With SCAN+rVV10, we obtain for Pd6AgAl2 in Fmmm an average DOS within approximately ±0.4 eV of the Fermi level of 0.348 states/eV per atom.

With GGA-PBEsol, we obtain for Bi substituting for P (next to 3 Nb and 3 Ti) in TiNb3C2P2 in P3m1 (site fraction 1/8) an average DOS within approximately ±0.4 eV of the Fermi level of 0.302 states/eV per atom.

With HSEsol, we obtain for C substituting for N (site 2 of 2) in Sc4ZnN3 in P63/mmc (5.56% C-doped) an average DOS within approximately ±0.4 eV of the Fermi level of 0.294 states/eV per atom.

Calculations on Ti2InN in P63/mmc with GGA-PBEsol yield an average DOS within approximately ±0.4 eV of the Fermi level of 0.521 states/eV per atom.